According to r2SCAN+rVV10, a surface Cu atom (bonded to 9 Cu, and to Si of the adsorbate; level with the adsorbate-free surface's top heavy atom) beside reacted SiCl4 (split into Cl3Si (on Cu) and Cl (on Cu)) on pristine Cu(111) (coverage = 1.14/nm2) (remark: other products may be lower) has a minimum bond distance r_min(Cu–Cu) of 2.46 Å, a maximum Cu–Cu bond length of 2.54 Å and a copper–silicon bond distance to the adsorbate of 2.22 Å.